{"formula": "orthorhombic YMoN3", "sg": "Ama2", "case": "-1.5% biaxial strain in the (010) plane", "xc": "r2SCAN", "lowest q = 0 optical phonon frequency ν_opt (minus sign if imaginary) [cm^-1]": 89.57, "average high-frequency dielectric constant": 7.636, "n_∞ (orientational average)": 2.763}
{"formula": "trigonal Si2MoVN4", "sg": "P3m1", "xc": "r2SCAN", "lowest q = 0 optical phonon frequency ν_opt (minus sign if imaginary) [cm^-1]": -57.15}
{"formula": "tetragonal MoCo2Al3", "sg": "P4/mmm", "xc": "LDA", "formation enthalpy [eV/atom]": -0.46}
{"formula": "tetragonal Mg2HgZnS4", "sg": "P-4m2", "xc": "BEEF-vdW", "elastic constant C13 [GPa]": 47.19, "elastic constant C33 [GPa]": 69.95, "elastic constant C44 [GPa]": 27.87, "Poisson's ratio from the Hill-averaged bulk and shear moduli": 0.337, "speed of sound (longitudinal, polycrystalline) [km s⁻¹]": 4.587, "transverse acoustic velocity v_T in polycrystalline form [km s⁻¹]": 2.276}
{"formula": "orthorhombic TaTi3Mo4", "sg": "Pmm2", "case": "on the lattice of TaW3Mo4", "xc": "HSEsol", "DOS within ~0.2 eV of E_F [states/eV per atom]": 0.829}
{"formula": "triclinic Ba4Sn2SeS7", "sg": "P1", "xc": "PBEsol", "total (electronic + ionic) dielectric constant": 13.4}
{"formula": "tetragonal ordered In0.4Al0.6As", "sg": "I-4m2", "xc": "HSE06", "length of lattice vector a [Å]": 4.132, "cell length c [Å]": 29.28, "density ρ [g/cm^3]": 4.553, "average distance from each atom to its closest neighbor [Å]": 2.504, "shortest As nearest-neighbour distance [Å]": 2.474, "distance from As to its farthest first-shell neighbor [Å]": 2.617}
{"formula": "tetragonal Ir2CuZn", "sg": "P4mm", "xc": "vdW-DF2", "remark": "without LO-TO splitting", "highest phonon wavenumber at q = 0 (without LO–TO splitting) [cm^-1]": 182}
{"formula": "triclinic SnPbAuI7", "sg": "P1", "xc": "r2SCAN", "volume per atom [Å³ per atom]": 40.8}
{"formula": "TaNi2Cu", "sg": "I4/mmm", "xc": "HSE06", "DOS within ~0.2 eV of E_F [states/eV per atom]": 0.364, "average electron speed at the Fermi level [10⁵ m/s]": 2.566}
{"formula": "NbBTe", "sg": "R-3m", "xc": "SCAN+rVV10", "formation enthalpy [eV/atom]": -0.60}
{"formula": "tetragonal PdCuZn", "sg": "I4mm", "xc": "HSE06", "remark": "doubtful: it relaxed to a cell whose proportions differ from the given one's by over 8%", "elastic constant C44 [GPa]": 71.76}
{"formula": "rhombohedral Ti2Si5C7", "sg": "R3m", "xc": "HSE06", "lowest q = 0 optical phonon frequency ν_opt (minus sign if imaginary) [cm^-1]": 58.03}
{"formula": "RuIn3", "sg": "P42/mnm", "xc": "PBEsol", "volume per atom [Å³ per atom]": 22.0}
{"formula": "orthorhombic WCo", "sg": "Pmma", "case": "+1.5% biaxial strain in the (001) plane", "xc": "r2SCAN", "length of lattice vector a [Å]": 4.327, "lattice parameter b [Å]": 2.681, "cell length c [Å]": 4.502, "density ρ [g/cm^3]": 15.44, "average distance from each atom to its closest neighbor [Å]": 2.566, "shortest W nearest-neighbour distance [Å]": 2.566}
{"formula": "monoclinic BaSbAs", "sg": "P2_1/m", "xc": "PBEsol", "formation enthalpy [eV/atom]": -0.81}